Within r2SCAN meta-GGA, a Ga atom (bonded to 4 O; 2.59 Å from the defect) at interstitial H (charge +1; as a hydroxyl; nearest metals Ga at 2.4 Å, Ga at 2.6 Å, Zn at 2.7 Å, Zn at 2.9 Å and In at 3.2 Å) in amorphous InGaZnO4 of low density (4.75 g/cm³) (remark: such values missed their lab check; a learned potential made the glass) is found to have a C_Q (e²qQ/h) of ⁷¹Ga of 14.9 MHz and a quadrupolar asymmetry parameter ηQ of 0.87.